When the first transition state in the aqueous cleavage of the Hf-O bond of Hf(OH)3-OZr(OH)3 (a cluster model of doped or mixed HfO2) by H3PO4 (3 further explicit waters, etchant at 1 mol/L, a path on which the metal first binds the new group; at this point: Hf-O forms) is calculated with B3LYP-D4/C-PCM, the Hf-O distance (bond to the leaving group) is 1.963 Å, the magnitude of the imaginary frequency is 55 cm-1, the Hf-O distance (forming bond) is 3.306 Å and the angle between the forming bond and the bond to the leaving group is 79 degrees. When the second intermediate in the aqueous cleavage of the Hf-O bond of Hf(OH)3-OAl(OH)2(H2O) (a cluster model of doped or mixed HfO2) by HF2⁻ (3 further explicit waters, etchant at 1 mol/L, a path on which the metal first binds the new group; at this point: with the bond whole and a new group other than water on the metal) is calculated with B3LYP-D4/C-PCM, the Hf-O distance (bond to the leaving group) is 2.182 Å. We ran ωB97X-D3(BJ) on the gas-phase reaction Hf(CH3O)3Cp + HOSiH2OSiH2OH → Hf(OSiH2OSiH2OH)(CH3O)2Cp + CH3OH (second reactant: a molecular model of a pair of neighbouring silanols; surface modeled: silica) (remark: the new group bends back onto the metal, which a surface may not allow) and found that its Hf-O distance (new bond in the first product) is 2.00 Å, its Hf-O Mayer bond order (new bond in the first product) is 0.86 and its Hirshfeld charge on the Hf in the first product is 0.72 e. When the gas-phase reaction Hf(CH3O)3Cp + Si(OH)2(OSiH3)2 → Hf(OSi(OH)(OSiH3)2)(CH3O)3 + CpH (second reactant: a molecular model of a geminal silanol; surface modeled: silica) is calculated with ωB97X-D3(BJ), the Hf-O distance (new bond in the first product) is 1.98 Å, the Hf-O Mayer bond order (new bond in the first product) is 0.87, the Hirshfeld charge on the Hf in the first product is 0.88 e, the H-C distance (new bond in the second product) is 1.11 Å and the H-C Mayer bond order (new bond in the second product) is 0.92. We ran B3LYP-D4/C-PCM on the second transition state in the aqueous cleavage of the Hf-O bond of Hf(OH)3-OHf(OH)3 (a cluster model of HfO2) by H2O2 (keeping its O-O bond) (3 further explicit waters, etchant at 1 mol/L, a path on which the metal first binds the new group; at this point: H transfer) and found that its Hf-O distance (bond to the leaving group) is 2.190 Å and its magnitude of the imaginary frequency is 346 cm-1. We ran ωB97X-D3(BJ) on the product complex of the gas-phase reaction Hf(CH3O)(MeCp)2(CH3) + Si(NH2)4 → Hf(MeCp)2(CH3)(NH2) + Si(NH2)3(OCH3) (singlet; second reactant: a molecular model of an amino group; surface modeled: silicon nitride) and found that its Hf-O distance (bond that the reaction breaks) is 4.99 Å, its Hf-O Mayer bond order (bond that the reaction breaks) is 0.00, its Si-N distance (bond that the reaction breaks) is 3.86 Å, its Si-N Mayer bond order (bond that the reaction breaks) is 0.00, its Hf-N distance (bond that the reaction forms) is 2.06 Å and its Hf-N Mayer bond order (bond that the reaction forms) is 1.11. When the first TS on the Hf–O cleavage pathway for F⁻ attack on the HfO₂ model cluster Hf(OH)₃-OHf(OH)₃ in aqueous solution (1 further explicit water, etchant at 1 mol/L, a path on which the metal first binds the new group; at this point: Hf-F forms) is calculated with B3LYP-D4/C-PCM, the Hf-O distance (bond to the leaving group) is 1.956 Å, the magnitude of the imaginary frequency is 80 cm-1, the Hf-F distance (forming bond) is 3.177 Å and the angle between the forming bond and the bond to the leaving group is 80 degrees. When the third intermediate in the aqueous cleavage of the Hf-O bond of Hf(OH)3-OHf(OH)3 (a cluster model of HfO2) by two HF (3 further explicit waters, etchant at 1 mol/L, its parts already together, a path on which the metal first binds the new group; at this point: with the bond whole and a new group other than water on the metal) is calculated with B3LYP-D4/C-PCM, the Hf-O distance (bond to the leaving group) is 2.521 Å. We ran ωB97X-D3(BJ) on the gas-phase reaction HfI4 + Si(OH)(OSiH3)3 → Hf(OH)I3 + SiI(OSiH3)3 (second reactant: a molecular model of a lone silanol; surface modeled: silica) and found that its Hf-O distance (new bond in the first product) is 1.88 Å, its Hf-O Mayer bond order (new bond in the first product) is 1.18, its Hirshfeld charge on the Hf in the first product is 0.53 e, its Si-I distance (new bond in the second product) is 2.43 Å, its Si-I Mayer bond order (new bond in the second product) is 1.07 and its Hirshfeld charge on the Si at the reaction site in the second product is 0.53 e. We ran ωB97X-D3(BJ) on the gas-phase reaction Hf(CH3O)(MeCp)2(CH3) + Si(NH2)4 → Hf(MeCp)2(CH3)(NH2) + Si(NH2)3(OCH3) (second reactant: a molecular model of an amino group; surface modeled: silicon nitride) and found that its Hf-O distance (reacting bond in the first reactant) is 1.95 Å, its Hf-O Mayer bond order (reacting bond in the first reactant) is 1.03, its Hirshfeld charge on the Hf in the first reactant is 0.56 e, its Si-N distance (reacting bond in the second reactant) is 1.72 Å, its Si-N Mayer bond order (reacting bond in the second reactant) is 1.18 and its Hirshfeld charge on the Si in the second reactant is 0.46 e. We ran B3LYP-D4/C-PCM on the third transition state in the aqueous cleavage of the Hf-O bond of Hf(OH)3-OTi(OH)3 (a cluster model of doped or mixed HfO2) by HCl (3 further explicit waters, etchant at 1 mol/L, its parts already together, a path on which the metal first binds the new group; at this point: Hf-O breaks) and found that its Hf-O distance (bond to the leaving group) is 3.224 Å and its magnitude of the imaginary frequency is 98 cm-1. When gaseous HfOF2 (name: difluorooxohafnium) is calculated with ωB97X-D3(BJ), the Hf-O distance is 1.754 Å, the Hf-F distance (center to ligand) is 1.941 Å, the F-Hf-F angle is 120 degrees and the F-Hf-O angle is 113 degrees. We ran B3LYP-D4/C-PCM on intermediate IM2 in the Hf-O bond-breaking reaction of HF₂⁻(aq) with the HfO₂ model cluster Hf(OH)₃-OHf(OH)₃ (3 further explicit waters, etchant at 1 mol/L, a path on which the metal first binds the new group; at this point: with the bond whole and a new group other than water on the metal) and found that its Hf-O distance (bond to the leaving group) is 2.166 Å, its Hf-F distance (new bond) is 2.004 Å and its angle between the new bond and the bond to the leaving group is 164 degrees. We ran ωB97X-D3(BJ) on the transition state of the gas-phase reaction HfCp2Cl2 + HOSiH2OSiH2OH → Hf(OSiH2OSiH2OH)Cp2Cl + HCl (singlet path; path: proton relay through the neighboring OH; second reactant: a molecular model of a pair of neighbouring silanols; surface modeled: silica) and found that its Hf-O distance (forming bond) is 2.11 Å, its Hf-O Mayer bond order (forming bond) is 0.53, its H-Cl distance (forming bond) is 1.71 Å, its H-Cl Mayer bond order (forming bond) is 0.39, its H-O distance (forming bond) is 1.27 Å and its H-O Mayer bond order (forming bond) is 0.47.